Calculated properties

According to r²SCAN, W3Si5C8 (space group P3m1) has a near-Fermi-level density of states (DOS, window half-width ≈ 0.4 eV) of 0.345 states/eV per atom.
According to HSE06, ZrNb₆C₂N₅ (space group No. 44) has a near-Fermi-level density of states (DOS, window half-width ≈ 0.4 eV) of 0.334 states/eV per atom.
According to GW (G₀W₀@r²SCAN), orthorhombic BaSi₂ has a calculated Eg of 1.4 eV. In the lab, BaSi2 (Pnma) shows a band gap of 1.3 eV (orthorhombic, BaSi2 type, 300 K, indirect; one of two listed values).
According to PBEsol, TiAg₂Al₅ (space group No. 139) (fixed TiCo₂Al₅ cell) has a K0 of 213 GPa.
At the LDA level, VReFe4 (space group F-43m) (+2% biaxial strain in the (001) plane) shows an energy relative to the unstrained structure of 13.70 meV atom⁻¹ and an average in-plane stress (tensile positive) of 9.678 GPa.
According to PBEsol, KBaAs (space group No. 216) has a Voigt-Reuss-Hill Poisson ratio ν_VRH of 0.295, a longitudinal acoustic velocity (polycrystalline average) of 3.287 km s⁻¹, a polycrystalline transverse sound velocity of 1.771 km s⁻¹ and a Debye temperature from elastic constants of 174.8 K.
According to TASK, NaLiRaSnS₄ (space group No. 82) (fixed NaLiRaSnSe₄ cell) has a calculated minimum direct band gap of 3.856 eV.
At the PBEsol level, TaSn₂ (space group No. 180) shows a near-Fermi-level density of states (DOS, window half-width ≈ 0.2 eV) of 0.504 states/eV per atom.
According to r²SCAN, Au5Bi (space group P2/m) has a K0 of 111 GPa.
According to PBEsol, Ba₅Hf₄O₁₃ (space group No. 139) (uniaxial strain ε = -2% along [001]) (remark: doubtful) has a hole effective mass (harmonic mean over directions) of 1.413 m0.
At the LDA level, Br₃F (space group No. 36) (under 4 GPa) shows a calculated Eg of 1.1 eV.
According to r²SCAN, Ru₃Pd₃Al₅Sn (space group No. 35) ((001) in-plane biaxial strain of +1%) has an a-axis length of 4.403 angstrom, a length of lattice vector b of 13.22 angstrom, a unit cell dimension c of 5.951 angstrom, a crystal density of 8.402 g/cm³, a mean NN distance of 2.598 angstrom and a shortest bond length from Al to its first coordination sphere of 2.558 angstrom.